Simulation summary

Crystal  System  Method  Remark  Result
InGaZnO$_{4}$ (amorphous, low density, 5.24 g/cm³)  O atom (bonded to 1 In, 1 Ga and 1 Zn; 3.69 Å from the defect) at an O vacancy (charge +2; the missing O was bonded to 1 In, 1 Ga and 1 Zn; nearest metals In at 2.5 Å, Zn at 2.7 Å, Ga at 2.8 Å, Zn at 3.0 Å and In at 3.1 Å)  r2SCAN  such values missed their lab check; a learned potential made the glass  quadrupole coupling C_Q of ¹⁷O 4.42 MHz; field-gradient asymmetry η 0.75
amorphous In-Ga-Zn oxide (In:Ga:Zn = 3:1:2)  O atom (bonded to 1 In, 1 Ga and 1 Zn; 3.02 Å from the defect) at interstitial H (charge -1; as H on metal; nearest metals Zn at 1.6 Å, Zn at 1.7 Å, Ga at 3.1 Å, In at 3.3 Å and In at 3.3 Å)  HSE06 on r2SCAN geometries  such values missed their lab check; a learned potential made the glass; usually not the lowest form at this charge  quadrupole coupling C_Q of ¹⁷O -3.24 MHz